Calculated properties

SiP, two-dimensional crystal, bilayer, 180° twist, P above a hollow site by rVV10 → binding energy per unit area between the two layers 0.359 J/m^2